Simulation summary

Crystal  Space group  Theory  Result
Cu2GeS3  Imm2, #44  DFT (r2SCAN)  incompressibility 82 GPa
CsH2I  Pmmn, #59  r2SCAN+D3(BJ)  E_f -0.98 eV atom⁻¹